Calculated properties

When the reaction Ru(acac)2(CO)2* → Ru(acac)2(CO)* + CO* on Al-terminated RuAl(100) precovered with 1.9 acac per nm² (1.61 nm² cell, acac: acetylacetonate) is calculated with r2SCAN+rVV10//rev-vdW-DF2 (remark: the same calculation in rev-vdW-DF2 missed its lab check on clean surfaces' barriers), the transition-state destabilization relative to the clean surface, both energies referenced to the gas (positive = less stable) is -0.59 eV.

We ran r2SCAN on HSE06 geometries on silicon at the lanthanum position ($\mathrm{Si_{La}}$) in hexagonal La$_2$O$_3$ [P$\bar{3}$m1, no. 164] (charge 0, spin 1/2, about Cs symmetry, nucleus: La with 7 O at 2.33 to 2.76 Å, 3.86 Å from the atom with the most spin, mean of 2 alike) (remark: hardly checked against measurements for such a metal; this charge is never the stable one; probably depends on the cell's size; the orbital term is left out, and may be large; the isotropic part lacks core polarization) and found that its isotropic hyperfine constant a$_{iso}$ of ¹³⁹La is 21.8 MHz and its lanthanum-139 axial hyperfine parameter b (with A∥ = a + 2b) is -0.40 MHz.

When the elementary step SiBr$_2$Cl* + * → SiBrCl* + Br* on Mo$_5$Si$_3$(110) with Si termination is calculated with optB88-vdW//rev-vdW-DF2 (remark: the same calculation in rev-vdW-DF2 missed its lab check; the saddle has no imaginary mode on a rigid slab; the saddle is mainly another motion than the bond's breaking), the activation barrier relative to the adsorbed reactant is 0.18 eV.

When an O atom (in MoO2; bonded to Mo) of the adsorbed product of the step O-H* + O-MoO2Cl* → (O)2MoO2* + HCl (earlier: MoO2Cl2 binds at O-H and loses Cl as HCl) on (001)-oriented monoclinic HfO$_2$ after surface hydroxylation (7.6 × 10¹⁴ OH/cm² in bridging sites) (surface coverage 0.95 nm⁻²) is calculated with r2SCAN ΔSCF on r2SCAN+rVV10 geometries (remark: not checked against measurements; the product may have lower forms), the O 1s BE shift (reference: O attached to Mo in MoO$_2$Cl$_2$ vapor) is -2.61 eV, the initial-state term of ΔE$_B$(O 1s) relative to O attached to Mo in MoO$_2$Cl$_2$ gas is -1.18 eV and the final-state term of ΔBE(O 1s) vs. gas-phase MoO$_2$Cl$_2$ (reference O bonded to Mo) is -1.43 eV.

We ran r2SCAN on r2SCAN+rVV10 geometries on a C atom (in C8H20N2OTa; bonded to 2 H, N and C; C-N 1.47 Å, C-C 1.52 Å) of the adsorbed product of the step O-Ta(NtBu)(NEt2)2* + H2O → O-Ta(NtBu)(NEt2)(OH)* + HNEt2 (earlier: Ta(NtBu)(NEt2)3 binds at O-H and loses NEt2 as HNEt2) on amorphous Ta$_2$O$_5$ with 4.7 OH groups/nm² (surface coverage 0.79 nm⁻²) (remark: one small patch, and a learned potential made the glass; the surface is metastable, as it has a lower form; the product may have lower forms) and found that its Bader effective charge of carbon in the ground state is 0.41 e, its Bader charge on C in the core-hole state, including the charge of the hole is -0.73 e and its adsorbate Bader electron gain in the core-hole state (overstates charge transfer) is 0.09.

When the magnesium-lithium pair ($\mathrm{Mg_{Si}}$–$\mathrm{Li_{i}}$) in alpha-quartz SiO$_2$ [P3$_2$21, no. 154] (net spin moment: 2 μB for charge +1, 1 μB for charge 0) is calculated with HSE06 hybrid DFT (remark: the spin is unsure; such values missed their lab check), the luminescence band width at 0 K for capture of an electron by the defect with charge +1 is 0.55 eV.

We ran LAK on r2SCAN geometries on an O atom (bonded to 1 In and 2 Ga; 3.20 Å from the defect) at an O vacancy (charge 0; the missing O was bonded to 2 In and 1 Ga; nearest metals In at 1.8 Å, Ga at 1.8 Å, In at 2.5 Å, Ga at 3.6 Å and Ga at 3.6 Å) in amorphous In-Ga mixed oxide with a molar In-to-Ga ratio of 1:2 (remark: such values missed their lab check; a learned potential made the glass) and found that its ¹⁷O QCC (C_Q) is -3.93 MHz.

When the reaction Ru(cymene)(chd)* → Ru(cymene)* + chd* on Ru(10-15) precovered with 5.9 O per nm² (1.69 nm² cell, chd: 1,3-cyclohexadiene, cymene: p-cymene) is calculated with harmonic transition-state theory on r2SCAN+rVV10//rev-vdW-DF2 (remark: the same calculation in rev-vdW-DF2 missed its lab check on clean surfaces' barriers; the barrier may be far too high, as the path may not begin at the reactant's lowest pose; the layer rearranges into a higher form than its reference, and a lower one may exist; the search may have missed a lower arrangement of the layer; may be too fast, as any rise to the separated fragments isn't counted), the log10(reaction probability per collision from the gas) at 300 °C, site blocking by the layer ignored is 0.0.

We ran r2SCAN meta-GGA on an O vacancy in amorphous In-Y oxide (In:Y = 5:1) (mean over sites) (remark: a learned potential made the glass; not checked against measurements) and found that its smallest single-jump barrier for the vacancy to move, charge +2 is 0.64 eV.

When an O atom (neighbours In at 2.04 Å (which has 4 O), In at 2.05 Å (6 O), In at 2.10 Å (5 O)) in amorphous 3:1:1 indium-gallium-zinc oxide (melt-quench model no. 6, without defects, 1 eV smearing, energy calibration from the experimental ZnO peak position) is calculated with r2SCAN with half a core hole (remark: such values missed their lab check; a learned potential made the glass), the O K-edge onset energy (σ = 0.25 Mb) is 531.68 eV, the centre of gravity of the oxygen K-edge X-ray absorption spectrum over 528–548 eV is 538.46 eV, the O K-edge XAS peak position (1st of 3 peaks) is 533.8 eV, the energy of the 2nd of 3 peaks in the O K-edge XANES is 538.3 eV and the O K-edge photoabsorption peak location (no. 3 of 3) is 546.8 eV.

When the etch step HCl(g) → Cl (on 1 Zr) + H (on 1 O), with the surface's Zr-F, Zr-F and Zr-F formed, and F-Zr, Zr-F and Zr-F parted (HCl splitting its H-Cl bond, starting over Zr and O) on fluorinated monoclinic ZrO2(-111), with 18.0 F per nm² (1.33 nm² cell) is calculated with RPBE//r2SCAN+rVV10 (remark: not checked against measurements; a higher saddle may lie on the way; the saddle covers only a later part of the step; the saddle covers only part of the step; the surface is metastable, as it has a lower form), the backward activation energy E$_a$,b is -0.04 eV.

When one B atom captured by the Al monovacancy in AuAl$_2$ [Fm$\bar{3}$m, no. 225] (B coordination: 7 Al + 1 Au, one Au atom shifted from Au site to Al site) is calculated with r2SCAN meta-GGA, the Bader charge on B is -2.45 e and the V$_{Bader}$(B) is 22.0 Å3.

When an O atom (in C5O5W; bonded to C; 1.7 Å above the adsorbate-free surface's top heavy atom; one of 4 alike) of reacted W(CO)6 (split into C5O5W (on Ge) and CO (on Ge)) on bare Ge(100), with buckled dimers (p(2×2)) (coverage 0.78 per nm²) is calculated with HSE06 ΔSCF on r2SCAN+rVV10 geometries (remark: its lab check passed, but had no case like this; other products may be lower), the O 1s BE (vs. E$_{vac}$ of the adsorbate-free surface, one-point calibration to experiment) is 537.55 eV.

When the first transition state in the aqueous cleavage of the Sn-O bond of Sn(OH)3-OGa(OH)2(H2O) (a cluster model of an oxide of In, Ga, Zn or Sn, such as IGZO or ITO) by HCl (3 further explicit waters, etchant at 1 mol/L, its parts already together, a path on which the metal first binds the new group; at this point: Sn-Cl forms) is calculated with B3LYP-D4/C-PCM, the modulus of the imaginary frequency ω$_i$ is 72 1/cm and the angle between the forming bond and the leaving-group bond is 69 deg.

We ran r2SCAN ΔSCF on an O atom (neighbours Zn at 1.84 Å (which has 3 O), Zn at 1.89 Å (4 O), In at 2.02 Å (5 O); 3.56 Å from the defect) at an O vacancy (charge 0; the missing O was bonded to 1 In and 3 Zn; nearest metals Zn at 1.7 Å, In at 2.4 Å, Zn at 2.4 Å, Zn at 2.7 Å and Zn at 3.0 Å) in amorphous In-Zn mixed oxide with a molar In-to-Zn ratio of 1:2 (remark: not checked against measurements; a learned potential made the glass) and found that its E$_B$(O 1s) − ⟨E$_B$(O 1s, defect-free film)⟩ is 0.05 eV.

We ran DD-RSH-CAM on gadolinium at the aluminum position ($\mathrm{Gd_{Al}}$) in InAl$_3$P$_4$ [P$\bar{4}$3m, no. 215] (ordered alloy) and found that its nearest-neighbor Gd-P distance (charge state 0) is 2.70 Å and its displacement of Gd from the lattice site in charge state 0 is 0.03 Å.

We ran LDA on rescaled PBEsol geometries on the type A step (close-packed edge, {100}-type riser) between (111) terraces of Ni [Fm$\bar{3}$m, no. 225] (no reconstruction, monolayer-high, from the (112) vicinal surface with 5.7 Å wide terraces) (remark: the same calculation in r2SCAN+rVV10 missed its lab check) and found that its step formation energy E$_{step}$ per unit cell along the step is 473 meV and its step energy per unit length is 195.2 meV/Å.

When gaseous TiCl4(OMe2) (name: tetrachloro(dimethyl ether)titanium) is calculated with binary-encounter-Bethe (BEB) theory on G0W0 levels//ωB97X-D3(BJ) (remark: not checked against measurements), the total electron-impact ionization cross section at 12 eV is 0.353 Å², the total electron-impact ionization cross section at 15 eV is 3.34 Å², the total electron-impact ionization cross section at 20 eV is 9.17 Å², the total electron-impact ionization cross section at 30 eV is 17.2 Å², the total electron-impact ionization cross section at 50 eV is 23.6 Å² and the total electron-impact ionization cross section at 70 eV is 25.0 Å².

When an O atom (bonded to C, and to Mg of the surface; one of 2 alike) of intact adsorbed Mo(CO)6 on bare MgO(100) (coverage 0.71 per nm²) is calculated with PBEsol ΔSCF on r2SCAN+rVV10 geometries (remark: its lab check passed, but had no case like this; a bond of the surface opens), the O 1s BE (vs. E$_{vac}$ of the adsorbate-free surface, one-point calibration to experiment) is 537.50 eV and the binding energy offset of the oxygen 1s photoemission peak from the substrate's own peak is 3.46 eV.

When a Ga atom (neighbours O at 1.83, 1.83, 1.86 and 1.92 Å; nearest metal Ga at 2.74 Å; 2.32 Å from the defect) at an O vacancy (charge +2; the missing O was bonded to 2 Ga and 1 Zn; nearest metals Ga at 2.3 Å, Zn at 2.4 Å, Ga at 2.6 Å, Ga at 3.5 Å and Ga at 3.6 Å) in amorphous In-Ga-Zn oxide (In:Ga:Zn = 1:4:1) is calculated with r2SCAN ΔSCF (remark: not checked against measurements; a learned potential made the glass; without the cell's charged background, about 0.2 eV higher per unit of positive charge), the E$_B$(Ga 2p) − ⟨E$_B$(Ga 2p, defect-free film)⟩ is 0.39 eV.

We ran DD-PBE0 on HSE06 geometries on Ga on P's site in zinc-blende InP [F-43m] (charge +3, spin 1/2, about Cs symmetry, nucleus: In with 3 P at 2.51 to 2.56 Å and 1 Ga at 2.78 Å, 2.78 Å from the atom with the most spin, mean of 2 alike) (remark: this charge is never the stable one) and found that its spin-up minus spin-down electron count in the atom's Voronoi cell is 0.130 electrons.

When the cleavage by aqueous H$_3$PO$_4$ of the Si–N bond of SiF$_2$-NH in cyclic SiF$_2$NH(SiH$_2$NH), a cluster model for silicon nitride (3 extra explicit H2O, [etchant] = 1 M, associative pathway) is calculated with LC-ωPBE-D3(BJ)/SMD//B3LYP-D4 (remark: this method missed its lab check; the change with temperature is unreliable; ωB97M-V's Si-N barriers are far below those from measured etch rates), the log₁₀(k$_{TST}$/s⁻¹) per bond (80 °C, [etchant] = 1 M) is 6.7 and the log₁₀(k$_{TST}$/s⁻¹) per bond (160 °C, [etchant] = 1 M) is 6.2.

When the elementary step Si$_2$Cl$_6$* → SiCl$_2$SiCl$_3$* + Cl* on the Cl-precovered (7.4 per nm²) Si-terminated Mo$_3$Si(110) surface (in-plane cell area 1.35 nm²) is calculated with rev-vdW-DF2 (remark: the barrier may be too high, as the path starts above the reactants' lowest state; the layer rearranges into a higher form than its reference, and a lower one may exist), the d$_{TS}$(Si-Cl), breaking bond is 2.31 Å, the magnitude of the TS imaginary frequency with the slab atoms held fixed is 86 1/cm, the net adsorbate charge at the transition state from Bader analysis is -0.26 e and the zero-point energy correction to the forward activation energy is -0.02 eV.

We ran ωB97M-V/SMD//B3LYP-D4 on the cleavage of the Si–H bond in the Si(SiH$_3$)$_3$–H cluster model of silicon by F⁻ in aqueous solution (6 extra explicit H2O, [etchant] = 1 M, associative pathway) (remark: this method missed its lab check) and found that its ΔE$_{elec}$ of the reactant complex vs. separated reactants is -34.4 kJ/mol, its TS1 electronic energy relative to the free reactants (Si-F bond forms) is 4.3 kJ/mol, its electronic energy of the intermediate adduct with respect to the isolated reactants is -1.4 kJ/mol, its TS2 electronic energy referenced to the free reactants (Si-H bond-breaking and H-transfer step) is 71.9 kJ/mol and its E$_{el}$(product complex) − E$_{el}$(separated reactants) is -31.1 kJ/mol.